DFT results

Within PBEsol on r2SCAN+rVV10 geometries, a free-standing (101) film of 6 cation layers cut from tetragonal (P42/nmc) Hf0.5Zr0.5O2 (indexed on a 3.6 × 3.6 × 5.2 Å cell, Hf and Zr in alternate planes, with 2 H2O taken up on each face, doped with 1 Ge for Hf per 45 Å² cell, dopants in the outermost cation layer at the face with the higher vacuum level before doping) (remark: not checked against measurements; sensitive to the arrangement of H) is found to have a vacuum-level step of the doped film minus that of the undoped film (each as the originally higher-level face minus the other) of -0.15 eV. a free-standing (-111) slab of monoclinic (P21/c) Hf0.5Zr0.5O2 with 6 cation layers (Hf and Zr in alternate planes, with 2 H2O taken up on each face, doped with 2 Y for Hf and 1 O vacancy per 44 Å² cell, dopants in the outermost cation layer at the face with the higher vacuum level before doping) was studied in PBEsol on r2SCAN+rVV10 geometries (remark: not checked against measurements; sensitive to the arrangement of H), where its vacuum-level step of the doped film minus that of the undoped film (each as the originally higher-level face minus the other) equals -1.43 eV. a free-standing HfO2 slab (parent phase: polar orthorhombic Pca21, orientation: (111), cation layers: 6) (polarization along c, 1×2 surface cell, positive and negative polar surfaces bearing 2 OH⁻ and 2 H⁺ respectively, La-doped (2 on Hf sites, with 1 O vacancy, per 90 Å² cell), dopants in the surface cation layer on the negative side) was studied in PBEsol on r2SCAN+rVV10 geometries (remark: not checked against measurements; includes a lasting rearrangement of the host; sensitive to the arrangement of H), where its change in the vacuum level difference across the slab relative to the undoped slab (positively polarised face minus negatively polarised face) equals 0.57 eV. a free-standing (-111) slab of monoclinic (P21/c) ZrO2 with 6 cation layers (2 H2O per face per 44 Å² cell, with 1 Sr substituting Zr and 1 O vacancy in the same cell, dopants in the first cation layer) was studied in LDA on r2SCAN+rVV10 geometries (remark: not checked against measurements; includes a lasting rearrangement of the host; sensitive to the arrangement of H), where its dopant-induced shift in the vacuum-level step ΔE_vac (dopant side minus far side) equals -0.83 eV. Within LDA on r2SCAN+rVV10 geometries, a free-standing ZrO2 slab (parent phase: polar orthorhombic Pca21, orientation: (111), cation layers: 6) (bulk polarization along c, 1×2 supercell (92 Å²) containing 2 La in place of Zr in the central layers and 1 O vacancy, with 2 OH⁻ bound to the positive termination and as many H⁺ to the negative) (remark: not checked against measurements; sensitive to the arrangement of H; its sign can depend on which middle layer the dopants took) is found to have a change in the vacuum level difference across the slab relative to the undoped slab (positively polarised face minus negatively polarised face) of -0.73 eV. Within r2SCAN+rVV10, a free-standing (-111) slab of monoclinic (P21/c) Hf0.5Zr0.5O2 with 6 cation layers (Hf and Zr in alternate planes, with 2 H2O taken up on each face, doped with 1 Ti for Hf per 44 Å² cell, dopants in the middle layers) (remark: not checked against measurements; sensitive to the arrangement of H; its sign can depend on which middle layer the dopants took) is found to have a vacuum-level step of the doped film minus that of the undoped film (each as the originally higher-level face minus the other) of 0.11 eV. a free-standing (-111) slab of monoclinic (P21/c) HfO2 with 6 cation layers (2 H2O on each face, 2 Gd_Hf + 1 V_O per 44 Å² cell, dopants in the subsurface cation layer) was studied in r2SCAN on r2SCAN+rVV10 geometries (remark: not checked against measurements; sensitive to the arrangement of H), where its dopant-induced shift in the vacuum-level step ΔE_vac (dopant side minus far side) equals -0.35 eV. a free-standing wurtzite (P6_3mc) AlN(0001) slab with 7 cation layers (2×2 supercell, 3 × (OH⁻ on the +P face, H⁺ on the −P face), 1 La_Al per 33 Å² cell in the middle layers) was studied in r2SCAN+rVV10 (remark: not checked against measurements; sensitive to the arrangement of H; its sign can depend on which middle layer the dopants took), where its change in the vacuum level difference across the slab relative to the undoped slab (positively polarised face minus negatively polarised face) equals -0.24 eV. Within LDA on r2SCAN+rVV10 geometries, a free-standing ZrO2 slab (parent phase: polar orthorhombic Pca21, orientation: (001), cation layers: 6) (bulk polarization along c, 1×2 supercell (53 Å²) containing 2 Nd in place of Zr in the central layers and 1 O vacancy, with 2 OH⁻ bound to the positive termination and as many H⁺ to the negative) (remark: not checked against measurements; includes a rearrangement of a face; sensitive to the arrangement of H; its sign can depend on which middle layer the dopants took) is found to have a change in the vacuum level difference across the slab relative to the undoped slab (positively polarised face minus negatively polarised face) of -1.37 eV. Within LDA on r2SCAN+rVV10 geometries, a free-standing HfO2 slab (parent phase: polar orthorhombic Pca21, orientation: (001), cation layers: 6) (polarization along c, 1×2 surface cell, positive and negative polar surfaces bearing 2 OH⁻ and 2 H⁺ respectively, Lu-doped (2 on Hf sites, with 1 O vacancy, per 52 Å² cell), dopants in the surface cation layer on the negative side) (remark: not checked against measurements; sensitive to the arrangement of H) is found to have a change in the vacuum level difference across the slab relative to the undoped slab (positively polarised face minus negatively polarised face) of -0.93 eV.